* reduced-density amorphous InGaZnO₄ (ρ = 4.75 g cm⁻³), O atom (bonded to 1 In, 1 Ga and 1 Zn; 3.05 Å from the defect) at interstitial H (charge -1; as H on metal; nearest metals Zn at 1.6 Å, In at 2.5 Å, Zn at 2.7 Å, Zn at 3.0 Å and In at 3.1 Å): r²SCAN (remark: such values missed their lab check; a learned potential made the glass; usually not the lowest form at this charge; includes a lasting rearrangement of the glass) quadrupole coupling C_Q of ¹⁷O 4.40 MHz, field-gradient asymmetry η 0.86